According to LAK with a full core hole on r2SCAN geometries, an O atom (of a hydroxyl; neighbours Ga at 1.95 Å (which has 5 O), In at 2.09 Å (6 O), In at 2.49 Å (6 O); H at 0.971 Å; 0.97 Å from the defect) at interstitial H (charge +1; as a hydroxyl; nearest metals Ga at 2.5 Å, Ga at 2.6 Å, In at 2.7 Å, In at 3.0 Å and In at 3.0 Å) in amorphous InGaO_x (In/Ga = 1/1) (1 eV broadening, energy scale calibrated to ZnO's measured peak) (remark: not checked against measurements; a learned potential made the glass) has a peak cross-section of the O K-edge absorption (1st of 3 peaks) of 1.56 Mb, a peak cross-section of the O K-edge absorption (2nd of 3 peaks) of 0.74 Mb and a peak cross-section of the O K-edge absorption (3rd of 3 peaks) of 0.68 Mb.

According to r2SCAN with half a core hole, an O atom (neighbours Zn at 1.85 Å (which has 3 O), Ga at 1.92 Å (4 O), Zn at 2.14 Å (4 O), In at 2.41 Å (6 O); 1.92 Å from the defect) at an O vacancy (charge +2; the missing O was bonded to 1 Ga and 2 Zn; nearest metals Zn at 2.0 Å, Zn at 2.0 Å, Ga at 2.6 Å, Ga at 2.9 Å and In at 3.7 Å) in amorphous InGaZnO4 (1 eV broadening, energy scale calibrated to ZnO's measured peak) (remark: not checked against measurements; a learned potential made the glass; includes a lasting rearrangement of the glass) has a peak cross-section of the O K-edge absorption (1st of 3 peaks) of 1.33 Mb, a peak cross-section of the O K-edge absorption (2nd of 3 peaks) of 0.87 Mb and a peak cross-section of the O K-edge absorption (3rd of 3 peaks) of 0.78 Mb.

According to LAK with a full core hole on r2SCAN geometries, an O atom (neighbours In at 2.03 Å (which has 4 O), In at 2.11 Å (6 O), In at 2.11 Å (6 O)) in amorphous In-Ga-Zn oxide (In:Ga:Zn = 3:1:1) (defect-free, quenched sample 3, 1 eV broadening, energy scale calibrated to ZnO's measured peak) (remark: not checked against measurements; a learned potential made the glass) has a peak cross-section of the O K-edge absorption (1st of 4 peaks) of 0.92 Mb, a peak cross-section of the O K-edge absorption (2nd of 4 peaks) of 0.60 Mb, a peak cross-section of the O K-edge absorption (3rd of 4 peaks) of 0.87 Mb and a peak cross-section of the O K-edge absorption (4th of 4 peaks) of 0.36 Mb.

At the r2SCAN with half a core hole level, an O atom (neighbours Ga at 1.93 Å (which has 4 O), Zn at 1.99 Å (4 O), Zn at 2.01 Å (4 O), In at 2.32 Å (5 O)) in a-InGaZnO (In:Ga:Zn = 1:3:2) (defect-free, quenched sample 1, 1 eV broadening, energy scale calibrated to ZnO's measured peak) (remark: not checked against measurements; a learned potential made the glass) shows a peak cross-section of the O K-edge absorption (1st of 3 peaks) of 1.34 Mb, a peak cross-section of the O K-edge absorption (2nd of 3 peaks) of 0.69 Mb and a peak cross-section of the O K-edge absorption (3rd of 3 peaks) of 0.51 Mb.

According to LAK with a full core hole on r2SCAN geometries, an O atom (neighbours Ga at 1.87 Å (which has 4 O), Zn at 2.04 Å (4 O), In at 2.18 Å (5 O), Zn at 2.23 Å (5 O)) in a-InGaZnO (In:Ga:Zn = 1:1:4) (defect-free, quenched sample 3, 1 eV broadening, energy scale calibrated to ZnO's measured peak) (remark: not checked against measurements; a learned potential made the glass) has a peak cross-section of the O K-edge absorption (1st of 4 peaks) of 1.00 Mb, a peak cross-section of the O K-edge absorption (2nd of 4 peaks) of 1.08 Mb, a peak cross-section of the O K-edge absorption (3rd of 4 peaks) of 0.40 Mb and a peak cross-section of the O K-edge absorption (4th of 4 peaks) of 0.47 Mb.

At the LAK with a full core hole on r2SCAN geometries level, an O atom (neighbours Zn at 1.95 Å (which has 4 O), Zn at 2.13 Å (4 O), In at 2.18 Å (5 O), In at 2.30 Å (6 O); 2.21 Å from the defect) at an O vacancy (charge +2; the missing O was bonded to 1 In and 4 Zn; nearest metals Zn at 2.0 Å, Zn at 2.0 Å, In at 2.3 Å, Zn at 2.8 Å and Zn at 2.9 Å) in amorphous InZnO_x (In/Zn = 1/3) (1 eV broadening, energy scale calibrated to ZnO's measured peak) (remark: not checked against measurements; a learned potential made the glass) shows a peak cross-section of the O K-edge absorption (1st of 3 peaks) of 1.20 Mb, a peak cross-section of the O K-edge absorption (2nd of 3 peaks) of 0.80 Mb and a peak cross-section of the O K-edge absorption (3rd of 3 peaks) of 0.40 Mb.

According to r2SCAN with a full core hole, an O atom (neighbours Zn at 2.01 Å (which has 4 O), In at 2.13 Å (5 O), In at 2.15 Å (5 O), Zn at 2.16 Å (4 O); 2.31 Å from the defect) at an O vacancy (charge +2; the missing O was bonded to 2 In, 1 Ga and 1 Zn; nearest metals In at 2.3 Å, In at 2.3 Å, Zn at 2.5 Å, Ga at 2.9 Å and In at 3.3 Å) in amorphous In-Ga-Zn oxide (In:Ga:Zn = 5:1:3) (1 eV broadening, energy scale calibrated to ZnO's measured peak) (remark: not checked against measurements; a learned potential made the glass; the structure isn't a minimum in HSE06; includes a lasting rearrangement of the glass) has a peak cross-section of the O K-edge absorption (1st of 3 peaks) of 0.88 Mb, a peak cross-section of the O K-edge absorption (2nd of 3 peaks) of 0.53 Mb and a peak cross-section of the O K-edge absorption (3rd of 3 peaks) of 0.69 Mb.